At the r2SCAN+U level, HgCoC2O6 (No. 148) shows an electron effective mass for density of states calculations of 1.2 m_0, an effective density of states at the conduction band edge at 300 K of 3.5e+19 cm^-3, a separation between the lowest conduction band and the next one of the same spin of 0.94 eV, a hole effective mass mp* of 2.0 m_0, a density of states effective mass of holes of 3.9 m_0 and a 300 K effective density of valence-band states NV of 1.9e+20 cm^-3. According to r2SCAN+rVV10, ordered Rb0.375K0.5Li0.125Cl (No. 12) has an electron effective mass for density of states calculations of 0.46 m_0, an effective density of states at the conduction band edge at 300 K of 7.9e+18 cm^-3, a splitting between the lowest and second-lowest conduction bands of 1.09 eV, a hole effective mass mp* of 4.2 m_0, a density of states effective mass of holes of 6.2 m_0 and a 300 K effective density of valence-band states NV of 3.9e+20 cm^-3. At the r2SCAN+rVV10 level, Ac2TbNa3S6 (No. 12) shows an electron effective mass for density of states calculations of 0.88 m_0, an effective density of states at the conduction band edge at 300 K of 2.1e+19 cm^-3, a splitting between the lowest and second-lowest conduction bands of 0.48 eV, a hole effective mass mp* of 2.1 m_0, a density of states effective mass of holes of 4.7 m_0 and a 300 K effective density of valence-band states NV of 2.6e+20 cm^-3. According to r2SCAN, Pr2CaB10O19 (No. 5) has an electron effective mass for density of states calculations of 14 m_0, an effective density of states at the conduction band edge at 300 K of 1.3e+21 cm^-3, a splitting between the lowest and second-lowest conduction bands of 0.01 eV, a hole effective mass mp* of 15 m_0, a density of states effective mass of holes of 12 m_0 and a 300 K effective density of valence-band states NV of 1e+21 cm^-3.